Computed values

Al₆N₅Sb [Cm]
functional: PBE
formation enthalpy: -0.8 eV/atom

Hf₂ZrTiSe₈ [P-42m]
functional: LDA
theoretical density: 7.091 g/cm3
avg. NN distance r_NN: 2.566 Å
a: 6.389 Å
c lattice constant: 6.470 Å
mean first-shell distance ⟨R⟩ for the Se site: 2.609 Å

Sn2GeSi [R3m], -3% uniaxial strain along [0001]
functional: PET-OMAD-S (machine-learned potential)
ΔE vs. the undeformed cell: 5.610 meV/atom
uniaxial tensile stress (negative in compression): -2.215 GPa

Ca₃SO₆ [P2₁/m]
functional: HSE06@PBE
computed E_g (direct): 5.335 eV

W₂CrN₃ [P-6m2], under 4 GPa
functional: LAK
computed energy band gap: 0.0 eV

fluorite-type scandium dihydride, +3% (001) biaxial strain
functional: r2SCAN
lowest zone-center optical phonon frequency (negative if imaginary): 937.0 cm-1

Ag₆GaSn [Pmm2]
functional: PET-MAD-S 1.6 (machine-learned potential)
bulk modulus B_0: 78 GPa

SnTeO4 [Pnma]
functional: HSE06@PBE
computed E_g (direct): 2.751 eV